DFT results

At the LDA level, Ga4InP2As3 (R3m) (remark: doubtful: it includes the strain energy of another functional's geometry) shows a formation enthalpy of -0.31 eV atom⁻¹.

At the r2SCAN level, Ba4Tl3InBi2As2 (Cm) shows a formation enthalpy of -0.81 eV atom⁻¹.

According to PET-MAD-S 1.6 (machine-learned potential), AgGa2PSe2 (I-4m2) has a formation enthalpy of -0.52 eV atom⁻¹.

At the PBEsol level, Cd2SrO3 (P-3m1) shows a formation enthalpy of -1.64 eV atom⁻¹.

At the PBEsol level, GaVO3 (R-3) shows a formation enthalpy of -2.07 eV atom⁻¹.

According to MACE-MPA-0 (machine-learned potential), Al6Os2FeTi2Hf (Imm2) has a formation enthalpy of -0.40 eV atom⁻¹.

According to SCAN, HfMnO3 (R-3) (remark: doubtful: it includes the strain energy of another functional's geometry) has a formation enthalpy of -3.08 eV atom⁻¹.

According to HSE06, BaLaPd6Au4 (Immm) has a formation enthalpy of -0.64 eV atom⁻¹.